First-principles data

1. amorphous Si2N2O, reaction Si-O + CH3OH → Si-OCH3 + H-O of one molecule with one Si-O bond, at one 1.63 Å bond picked for a low transition state, with the attacked Si bonded to 3 O and 1 N, and the leaving O to 2 Si at an angle of 122° to the bond, with the molecule beside it, before it reacts: r2SCAN+rVV10 (remark: a learned potential made the glass) distance between the attacked Si and the leaving O 1.70 Å, distance between the attacked Si and the O of the molecule 1.80 Å, O(molecule)–H(transferred) distance 0.98 Å, r(leaving O···transferred H) 2.07 Å
2. amorphous Si$_{44}$O$_{66}$ (SiOₓ, x = 1.5), reaction Si-O + HCl → Si-Cl + H-O of one molecule with one Si-O bond, at one 1.66 Å bond picked for a low transition state, with the attacked Si bonded to 3 O and 1 Si, and the leaving O to 2 Si at an angle of 121° to the bond, with the molecule beside it, before it reacts: r2SCAN+rVV10 (remark: the glass is a bond-switching model) distance between the attacked Si and the leaving O 1.68 Å, distance between the attacked Si and the Cl of the molecule 3.46 Å, Cl(molecule)–H(transferred) distance 1.31 Å, r(leaving O···transferred H) 1.78 Å
3. amorphous CaMgSi2O6, reaction Si-O + HF → Si-F + H-O of one molecule with one Si-O bond, at one 1.67 Å bond picked as typical, with the attacked Si bonded to 4 O, and the leaving O to 2 Si and 1 Ca at angles of 88° and 111° to the bond, with the molecule beside it, before it reacts: r2SCAN+rVV10 (remark: a learned potential made the glass; other bonds change too) distance between the attacked Si and the leaving O 1.68 Å, distance between the attacked Si and the F of the molecule 3.59 Å, F(molecule)–H(transferred) distance 1.05 Å, r(leaving O···transferred H) 3.12 Å
4. densified form of amorphous SiO$_{2}$, reaction Si-O + H2 → Si-H + H-O of one molecule with one Si-O bond, pre-reaction complex at a representative 1.63 Å Si–O bond, attacked Si coordinated by 4 O, leaving O by 2 Si at 131° to that bond: r2SCAN+rVV10 (remark: the glass is a bond-switching model) distance between the attacked Si and the leaving O 1.63 Å, separation between the Si under attack and the incoming molecule's attacking H 5.01 Å, H···H distance (attacking atom of the molecule to transferred atom) 0.74 Å, r(leaving O···transferred H) 5.50 Å
5. borosilicate glass with an atomic ratio B:Si = 4:15 (modeled as Si$_{30}$B$_{8}$O$_{72}$), reaction Si-O + NH3 → Si-NH2 + H-O of one molecule with one Si-O bond, reacted configuration for one typical 1.61 Å bond, starting first shell of attacked Si: 4 O, of departing O: 2 Si, starting angle at O 148°: r2SCAN+rVV10 (remark: the glass is a bond-switching model) distance between the attacked Si and the leaving O 3.02 Å, distance between the attacked Si and the N of the molecule 1.73 Å, N(molecule)–H(transferred) distance 1.63 Å, r(leaving O···transferred H) 1.01 Å
6. borophosphosilicate glass (BPSG) with 3 B and 2 P atoms per 14 Si atoms (Si$_{28}$B$_{6}$P$_{4}$O$_{75}$ cell), reaction Si-O + CH3OH → Si-OCH3 + H-O of one molecule with one Si-O bond, at one 1.66 Å bond picked for a low transition state, with the attacked Si bonded to 4 O, and the leaving O to 1 P and 1 Si at an angle of 123° to the bond, in the product: r2SCAN+rVV10 (remark: the glass is a bond-switching model; other bonds change too) distance between the attacked Si and the leaving O 3.08 Å, distance between the attacked Si and the O of the molecule 1.63 Å, O(molecule)–H(transferred) distance 1.50 Å, r(leaving O···transferred H) 1.02 Å
7. silicon oxycarbide (amorphous, 9 at% C, 0 at% H, model formula Si$_{42}$C$_{10}$O$_{64}$), reaction Si-O + HBr → Si-Br + H-O of one molecule with one Si-O bond, one representative Si–O–Si bridge (angle 131°, bond to be broken 1.67 Å), attacked Si linked to 3 O and 1 C, leaving O to 2 Si, molecule alongside but not yet reacted: r2SCAN+rVV10 (remark: the glass is a bond-switching model) distance between the attacked Si and the leaving O 1.67 Å, distance between the attacked Si and the Br of the molecule 5.81 Å, Br(molecule)–H(transferred) distance 1.47 Å, r(leaving O···transferred H) 5.58 Å
8. Al$_{2}$SiO$_{5}$ glass, reaction Si-O + H2 → Si-H + H-O of one molecule with one Si-O bond, product state of a bond of 1.62 Å taken as typical, attacked Si having 5 O neighbours, leaving O having 1 Si and 2 Al neighbours at 93° and 132° from the bond: r2SCAN+rVV10 (remark: a learned potential made the glass; other bonds change too; the attacked bond doesn't fully break) distance between the attacked Si and the leaving O 1.75 Å, separation between the Si under attack and the incoming molecule's attacking H 1.55 Å, H···H distance (attacking atom of the molecule to transferred atom) 3.21 Å, r(leaving O···transferred H) 0.98 Å
9. amorphous SiOCN (hydrogen content 11 at.%, cell composition Si$_{40}$O$_{40}$N$_{18}$C$_{10}$H$_{14}$), reaction Si-O + CH3OH → Si-OCH3 + H-O of one molecule with one Si-O bond, before reaction, molecule adjacent to a single bond of length 1.63 Å selected for low TS energy, target Si bound to 4 O, departing O bound to 2 Si with a bond angle of 156°: r2SCAN+rVV10 (remark: the glass is a bond-switching model) distance between the attacked Si and the leaving O 1.62 Å, distance between the attacked Si and the O of the molecule 4.99 Å, O(molecule)–H(transferred) distance 0.97 Å, r(leaving O···transferred H) 4.31 Å
10. amorphous Si$_{40}$O$_{70}$ (SiOₓ, x = 1.75), reaction Si-O + H2 → Si-H + H-O of one molecule with one Si-O bond, reacted configuration for one typical 1.62 Å bond, starting first shell of attacked Si: 4 O, of departing O: 2 Si, starting angle at O 125°: r2SCAN+rVV10 (remark: the glass is a bond-switching model) distance between the attacked Si and the leaving O 2.35 Å, separation between the Si under attack and the incoming molecule's attacking H 1.45 Å, H···H distance (attacking atom of the molecule to transferred atom) 2.06 Å, r(leaving O···transferred H) 0.97 Å